First-principles data

Formula & System & Theory & Remark & Computed mean energy of the lowest majority-spin Bi p level in the gap (above the valence band edge) [eV] & Computed bottom of the lowest majority-spin Bi p level in the gap (above the valence band edge) [eV] & Computed top of the lowest majority-spin Bi p level in the gap (above the valence band edge) [eV] & Filling of the lowest majority-spin Bi p level in the gap [%] & Share on Bi of the lowest majority-spin Bi p level in the gap [%] \\
\hline
Bi-doped 4H-SiC (P6₃mc, 3.0×10²¹ cm⁻³, 6.25% of C sites substituted) & charge-neutral periodic doping, hexagonal site bonded to 4 silicon atoms, cell fixed to the undoped r2SCAN lattice, dopant site symmetry 3m, no spin-orbit interaction & HSE06 on r²SCAN geometries & not checked against measurements; another form is close in energy, and other methods may prefer it; the valence band edge is ill-defined & 0.220 & 0.150 & 0.340 & 100 & 36 \\